compound, space group, case, method, remark, isotropic ²⁷Al hyperfine coupling a [MHz], axial ²⁷Al hyperfine coupling b (A∥ = a + 2b) [MHz]
wurtzite AlN, P63mc, "Zr on Al's site next to interstitial N, charge -1, spin 1/2, about C1 symmetry, nucleus: Al with 4 N at 1.78 to 1.92 Å, 1.78 Å from the atom with the most spin", PBEsol on HSE06 geometries, this charge is never the stable one; the isotropic part lacks core polarization, -7.02, 1.27
alpha-alumina, R3̄c, "complex formed by C replacing Al and Si replacing Al, charge -1, spin 1/2, about C1 symmetry, nucleus: Al with 6 O at 1.81 to 2.07 Å, 2.82 Å from the atom with the most spin", HSE06, the isotropic part lacks core polarization, 19.4, 1.67